[PET-OMAD-S (machine-learned potential)] Al5P4Sb (R3m), -0.5% biaxial strain in the (0001) plane: total energy per atom referenced to zero strain = 0.530 meV atom⁻¹, average in-plane normal stress (+ tensile, − compressive) = -0.779 GPa